Simulation summary

- Cs2Sb [Pnma], (110) surface, 8.8 Å film: DFT-r2SCAN specific surface energy 0.27 J/m2
- V₆Ga₂C(101) slab [I4/mmm], 13.2 Å thick: DFT-HSE06 (remark: doubtful: it includes the strain energy of another functional's geometry) specific surface energy 2.47 J/m2
- TiMo₃Ga₂C₂(11-20) slab [P3m1], 7.6 Å thick: MS1 (remark: doubtful: it includes the strain energy of another functional's geometry) specific surface energy 2.40 J/m2
- fluorite-type PtSn2 [Fm-3m], (311) surface, 7.8 Å film: DFT-r2SCAN specific surface energy 0.77 J/m2